fluorine interstitial (F_i) in a-InGaZnO4 quenched at a rate of 3 K/ps, fluoride site at q = -1, bond lengths F–Zn 1.89 Å and F–Ga 2.09 Å, EF at the CBM, referenced to ½F2 by HISS (remark: a learned potential made the glass; not checked against measurements; one site in one model; includes a lasting rearrangement of the glass) => formation energy at charge -1 -3.40 eV
amorphous HfO2 with 6.7 F per nm², reaction Hf(C2H5)* + F* + Zn(C2H5)2(g) → Hf(C2H5)2* + ZnF(C2H5)(g) at a top Hf atom (originally bonded to 5 F and 1 O), 1.19 nm² cell by r2SCAN+rVV10 (remark: not checked against measurements; a state may be metastable; one patch of a glass that a learned potential made; the surface is metastable, as it has a lower form) => ΔE_rxn for the ligand-uptake step 1.39 eV